crystal	symmetry	system	theory	remark	result
pristine iridium (111) substrate	-	C atom (bonded to H and 2 C, and to Ir of the surface; C-C 1.49 to 1.52 Å, C-surface Ir 2.19 Å) of intact adsorbed RuCp2, adsorption density 0.98 nm⁻²	RPBE ΔSCF on r2SCAN+rVV10 geometries	not checked against measurements; partly dissociated, with a bond stretched by over 18%; at best metastable, as a reacted form is lower	C 1s core-level shift relative to C bonded to H, 2 C and Ru in gas-phase RuCp2 (adsorbate-free surface's work function added) -0.58 eV
the aqueous conversion of [InCl3(OH)(H2O)2]⁻ (distorted octahedral, singlet) to [InCl3(OH)]⁻ (tetrahedral, singlet)	-	balanced by liquid water	ωB97M-V/SMD//B3LYP-D4 with no outer waters	not checked against measurements	standard Gibbs free energy change at 25 °C -15.2 kJ/mol
Σ21 (4-21)[11-2] symmetric tilt grain boundary in fluorite CoSi2	-	-	DFT-r2SCAN	not checked against measurements; may include another fault beside the boundary; a lower structure may exist; may depend on the cell's size	W_sep (work of separation) 3.19 J m-2
the gas-phase reaction Co(CO)2(NO)(NMe3) → Co(CO)(NO)(NMe3) + CO	-	-	a collision-limit estimate on r2SCAN-D4//PBE0-D3(BJ)	not checked against measurements; the functionals disagree widely; the program warned about an electronic state	log10 of the upper-bound first-order rate constant (s⁻¹) in the high-pressure limit at 200 °C -0.3; log10 of the upper-bound first-order rate constant (s⁻¹) in the high-pressure limit at 300 °C 3.0; log10 of the upper-bound first-order rate constant (s⁻¹) in the high-pressure limit at 400 °C 5.3
clean (110) surface of molybdenum	-	reaction MoCl5 → MoCl4* + Cl* at a full inhibitor layer of HCOOH (bound by HCOOH → CHO2* + ½ H2; 7.2 per nm²), less one molecule per cell,, lateral cell area: 1.54 nm²	optB88-vdW//r2SCAN+rVV10	not checked against measurements; a product has no bond to the surface, and might desorb; the inhibitors move aside, over an unknown barrier	ΔE_r for forming the adsorbed products from the non-interacting reactants -1.71 eV
Al3Sc (L12, Cu3Au structure type), Σ5 (310)[001] symmetric tilt GB, P on Al site	-	solute at the most compressed Al site of the GB, 1 atom per 1.06 nm²	DFT-r2SCAN	not checked against measurements	segregation energy relative to a substitutional site in bulk Al3Sc (negative = favorable segregation) -0.97 eV
bare Ru(0001) versus amorphous SiO2 with 4.1 OH per nm²	-	initial uptake of MoOF4 with no inhibitor, precursor at 10 Pa	transition-state theory on r2SCAN+rVV10 (no better than guessing on published processes)	this method missed its lab check on sticking probabilities; first steps on ideal surfaces, not a film's selectivity; one patch of a glass that a learned potential made; the slab has a lower form; this approach missed its lab check on selectivity; uptake on Ru(0001) may be too high	log10 of the ratio of the uptake rate on Ru(0001) to that on SiO2 at 250 °C 0.0; log10 of the ratio of the uptake rate on Ru(0001) to that on SiO2 at 400 °C 0.5
gaseous Ta(NtBu)F2	-	name: (tert-butylimido)difluorotantalum	ωB97M-V//ωB97X-D3(BJ)	-	Ta 5d character of the orbital vacated on vertical ionization 61 %; Ta 6s character of the orbital vacated on vertical ionization 35 %; r_rms of the orbital vacated on vertical ionisation 1.5 angstrom
ZrO2	Pca21	interstitial Cl	r2SCAN with HSE06 band edges	a lower state may be missing; the guest may have taken a host atom's site; the host's gap may be too narrow; the carriers probably lie mostly on the host's atoms	(+/−) CTL above the VBM 2.06 eV; (+/−) CTL below the CBM 3.44 eV; (−/2−) CTL above the VBM 4.86 eV; (−/2−) CTL below the CBM 0.64 eV
non-crystalline HfO2 with 6.7 surface OH groups per square nanometer	-	reaction Hf(NEtMe)4 → HfC12H32N4(H)* (in which the surface's O-H bond parts, with what it took from the surface in brackets; Hf(NEtMe)4 = tetrakis(ethylmethylamido)hafnium) at a full inhibitor layer of bis(dimethylamino)dimethylsilane (bound by SiMe2(NMe2)2 + H* → SiC4H12N* + C2H7N; 1.7 per nm²), lateral cell area: 1.19 nm²	r2SCAN+rVV10	not checked against measurements; one patch of a glass that a learned potential made	E_TS relative to the separated reactants -0.48 eV; E_a from the adsorbed state 0.54 eV; E_TS(inhibited) − E_TS(uninhibited), each at its best site 1.13 eV
gaseous Al(CH2SiMe3)Cl2	-	name: dichloro(trimethylsilylmethyl)aluminium	ωB97M-V//ωB97X-D3(BJ)	-	C 2p character of the orbital vacated on vertical ionization 69 %; Cl 3p character of the orbital vacated on vertical ionization 12 %; Si 3p character of the orbital vacated on vertical ionization 7 %; r_rms of the orbital vacated on vertical ionisation 2.2 angstrom
polar orthorhombic (Pca21) ZrO2 with Ge on 6.25% of the cation sites	-	clamped to the polar phase's (111) plane at -1% biaxial strain, in its own lowest orientation, one quasi-random Zr30Ge2O64 cell	DFT-PBEsol	not checked against measurements	pseudocubic lattice parameter, shortest axis 5.013 angstrom; middle pseudocubic lattice parameter 5.031 angstrom; long-axis lattice parameter of the pseudocubic cell 5.267 angstrom
monoclinic (P21/c) HfO2 with Sr on 6.25% of the cation sites and compensating vacancies on 3.12% of the O sites	-	clamped to the polar phase's (001) plane at -2% biaxial strain, in its own lowest orientation, one quasi-random Hf30Sr2O62 cell	r2SCAN+rVV10	-	calculated density 10.010 g cm⁻³; effective polar phonon frequency 341 cm⁻¹
SiO2 (amorphous, ordinary density, from bond switching)	-	reaction Si-O + NH3 → Si-NH2 + H-O of one molecule with one Si-O bond, in the activated complex for reaction at Si in 4-fold O coordination, cleaving a typical 1.61 Å bond to O that links 2 Si at an angle of 146°	r2SCAN+rVV10	the glass is a bond-switching model	imaginary wavenumber ν̃‡ with the spectator glass atoms fixed 481 cm⁻¹; distance between the attacked Si and the leaving O 2.19 angstrom; Si–N distance (attacked atom to the molecule's N) 1.80 angstrom; d(N_molecule–H_transferred) 1.36 angstrom; leaving O–transferred H separation 1.12 angstrom
diamond cubic Si	Fd-3m	Pt on Si's site, charge +1, 1 unpaired electron, no free-carrier scattering	r2SCAN + T-matrix and Boltzmann transport	this method missed its lab check on dopants that give free carriers; leaves out scattering by the defect's spin or reorientation; rough, as its electronic state depends on the k-points	κ_L at room temperature with 1 × 10¹⁷ defects/cm³ 161 W/mK; 300 K lattice thermal conductivity at a defect density of 1E18 cm-3 144 W/mK; lattice thermal conductivity at room temperature for a defect concentration of 1 × 10¹⁹ cm⁻³ 101 W/mK; phonon thermal conductivity at room temperature and a defect density of 1 × 10²⁰ cm⁻³ 43.0 W/mK
NbN	P-6m2	dissolved Si, rich limits set by the pure elements or spontaneous vacancies, ignoring other compounds	RPBE on r2SCAN geometries	the same calculation in r2SCAN missed its lab check	activation energy for Nb-vacancy-mediated diffusion at equilibrium under Nb-rich conditions, referenced to the most stable site 5.89 eV; equilibrium activation energy for diffusion by the N vacancy mechanism, relative to its most stable site (Nb-rich limit) 4.76 eV; equilibrium activation energy for diffusion by the Nb vacancy mechanism, relative to its most stable site (N-rich limit) 3.05 eV; activation energy for N-vacancy-mediated diffusion at equilibrium under N-rich conditions, referenced to the most stable site 9.55 eV
clean InN(10-10)	-	reaction Sc (adatom) + In (top layer) → Sc (top layer) + In (adatom) (an adatom's exchange into the top layer), 1.61 nm² cell	transition-state theory on r2SCAN+rVV10	not checked against measurements	log10 of the rate constant in s⁻¹ at 400 °C 11.0; log10 of the rate constant in s⁻¹ at 550 °C 11.4; log10 of the rate constant in s⁻¹ at 700 °C 11.6
single Cu atom on free-standing 1H-MoS2 monolayer with a double O_S substitution at one S column	-	-	RPBE on r2SCAN+rVV10 geometries	the same calculation in r2SCAN+rVV10 missed its lab check	energy of the transition state for crossing the sheet, with the free atom as zero 3.55 eV; transition-state energy of through-layer migration, adatom on the pristine layer as reference 4.33 eV
single gas-phase pair of neutral Lu and W atoms	-	CM-frame energies, classical scattering off the repulsive wall of the lowest electronic state found	scalar-relativistic r2SCAN	not checked against measurements	elastic momentum-transfer cross section Q_m at 100 eV 4.98 Å²; elastic momentum-transfer cross section Q_m at 300 eV 3.38 Å²; elastic momentum-transfer cross section Q_m at 1000 eV 2.07 Å²; elastic momentum-transfer cross section Q_m at 3000 eV 1.24 Å²
amorphous In-Ga-Zn oxide (In:Ga:Zn = 4:2:3)	-	In atom (with a share of the trapped electrons; neighbours O at 2.09, 2.16 and 2.33 Å; nearest metal Zn at 2.63 Å; 4.2 Å from the defect) at interstitial H (charge -1; as a hydroxyl; nearest metals Ga at 2.2 Å, Zn at 2.2 Å, Ga at 2.5 Å, Zn at 2.6 Å and In at 3.1 Å)	DFT-r2SCAN	such values missed their lab check, which had only other elements; a learned potential made the glass; metals trap two of the electrons, and in HSE06 such forms are almost never as stable as charge +1; includes a lasting rearrangement of the glass	¹¹⁵In NQCC (C_Q) -418 MHz; η_Q 0.47
NH2O⁻-mediated Si–Si scission of SiH3-SiH3 (a cluster representing silicon) in aqueous medium	-	3 further explicit waters, etchant at 1 mol/L	DLPNO-CCSD(T)/CBS//B3LYP-D4 plus ωB97M-V/SMD solvation	this method missed its lab check	G(reactant complex) − G(separated reactants) at 25 °C 23.6 kJ/mol; Gibbs free energy of the product complex relative to the separated reactants at 25 °C -74.9 kJ/mol
pristine Al(111) slab	-	band of the Al-Cl stretch of Cl bonded to Al and Mo (mixed with the motion of the slab's own bonds; 3 modes per cell) at the reacting site after the step MoOCl4 → MoOCl3* + Cl*, lateral cell size 1.1 nm²	DFT-PBEsol	such values missed their lab check in r2SCAN+rVV10; the product may have lower forms	intensity-weighted mean harmonic frequency 315 cm⁻¹
SiH3CH3 on Si/Ti-terminated Ti5Si3(0001)	-	-	detailed balance with unit sticking on optB88-vdW//rev-vdW-DF2	the same calculation in rev-vdW-DF2 missed its lab check on binding energies; the program warned about an electronic state	common logarithm of the desorption rate coefficient k_des in s⁻¹ at 200 °C -7.8; common logarithm of the desorption rate coefficient k_des in s⁻¹ at 300 °C -3.5; common logarithm of the desorption rate coefficient k_des in s⁻¹ at 400 °C -0.5
Rh	Fm-3m	interstitial Br, most stable site, Br next to 6 Rh, Br taken from HBr with release of H2	PBEsol on rescaled r2SCAN geometries	not checked against measurements; the small cell strains the interstitial, raising its energy	energy of solution ΔE_sol (ZPE not included) 7.66 eV; zero-point-corrected dissolution energy (zero-point term from r²SCAN) 7.69 eV